## bare Cu(111), ordered monolayer of the alcohol C12H26O (R-OH → RO* + ½ H2, R = dodecyl), 4.55 molecules per nm², 1 per cell
rev-vdW-DF2 results
remark: not checked against measurements
per-molecule reaction energy ΔEr (from the uncoated surface and gaseous reactant, ΔEr < 0 favorable): -1.16 eV
energy change per unit area on reaction of the gas with the uncoated surface (negative if energy is released): -5.3 eV/nm²
work function Φ of the uncoated substrate: 5.06 eV

## pristine (0001) facet of Ru, ordered monolayer of the thiol C12H10S (R-SH → RS* + ½ H2, R = biphenyl-4-yl), 3.17 molecules/nm², 1 per cell
r²SCAN+rVV10 on rev-vdW-DF2 geometries results
remark: not checked against measurements
per-molecule reaction energy ΔEr (from the uncoated surface and gaseous reactant, ΔEr < 0 favorable): -3.03 eV
work function Φ of the uncoated substrate: 5.17 eV

## bare (0001) surface of α-Al₂O₃, ordered monolayer of the phosphonic acid C18H39O3P (R-PO(OH)2 → RPO3H* + H*, R = octadecyl, H* on a surface anion), 2.56 molecules/nm², 1 per cell
rev-vdW-DF2 results
remark: not checked against measurements; protons moved, so the layer isn't quite the equation's product; includes a rearrangement of the surface
per-molecule reaction energy ΔEr (from the uncoated surface and gaseous reactant, ΔEr < 0 favorable): -5.65 eV
energy change per unit area on reaction of the gas with the uncoated surface (negative if energy is released): -14.4 eV/nm²